Computed values

theta-Al2O3, hydrogen in an interstitial position next to a fluorine-on-oxygen substitution, +1 charge state, spin-1/2, at the O site with 3 Al neighbors at an average distance of 1.83 Å, near-C1 symmetry by DD-PBE0 on HSE06 geometries (remark: this charge is never the stable one) → integrated spin density summed over all Al sites 0.08 electrons, integrated spin density summed over all F sites 0.03 electrons, integrated spin density summed over all H sites 0.51 electrons, integrated spin density summed over all O sites 0.38 electrons
wurtzite AlN (P6_3mc), nitrogen vacancy next to a lithium-on-aluminum substitution, charge state +2, total spin 1/2, point group approx. Cs by HSE → integrated spin density summed over all Al sites 0.00 electrons, integrated spin density summed over all Li sites 0.03 electrons, integrated spin density summed over all N sites 0.97 electrons